Computed values

formula & space group & method & remark & electron band mass [m0] \\
\hline
As5 Cd4 P3 & No. 1 & GLLB-SC & doubtful & 0.24 \\
Al1 In1 Se2 & No. 2 & HSE06 & - & 0.26 \\
Al4 As4 Cd1 Se1 & No. 160 & LDA & - & 0.10 \\
PbTiO3 & P21/m & r2SCAN+D3(BJ) & - & 0.89 \\
Tl2SeSO4F2 & Pm & r²SCAN & doubtful & 1.19 \\
Be1 Ge1 Mg1 P4 Pb1 & No. 82 & SG4 & - & 0.31 \\
palmierite-type K2PbMo2O8 & - & HSE06 & doubtful & 1.40 \\
Al5 As1 Sb4 & No. 44 & PBEsol+D3(BJ) & - & 0.36 \\
Cd5HgS5Se & Pm & GGA-PBEsol & - & 0.06 \\
As1 Bi1 Sr2 Zn1 & No. 36 & r²SCAN & - & 0.54 \\
Rb4BeP2 & R-3m & r2SCAN+SOC & - & 0.32 \\
As2 Au1 Cs5 & No. 166 & r²SCAN & - & 0.47 \\
As2 Cd1 Cs2 K2 & No. 166 & r²SCAN & - & 0.29 \\
Ag2 Al1 B1 Se4 & No. 82 & GGA-PBEsol & - & 0.13 \\
Rb2ZnAsH & P21/m & HSE12s & - & 0.39 \\
K1 Pt1 Rb1 Te2 & No. 44 & r²SCAN & doubtful & 0.43 \\
ZnCd4S4Se & P1 & GGA-PBEsol & - & 0.11 \\
Ac4 Cu4 O4 S1 Se3 & No. 107 & r²SCAN & - & 0.25 \\
NaLi2MoO3F3 & R3 & LDA & - & 5.57 \\
Ba2 Hf1 Se4 & No. 139 & LDA & - & 0.20 \\
Al2 As2 Ga2 P1 Sb1 & No. 6 & GGA-PBEsol & - & 0.15 \\
FeBi2SnO6 & P21/c & r2SCAN+rVV10 & - & 1.13 \\
Al1 As2 Ga4 P3 & No. 22 & r2SCAN+D3(BJ) & - & 0.31 \\
In1 O14 Sc3 Si4 & No. 166 & GGA-PBEsol & - & 0.56 \\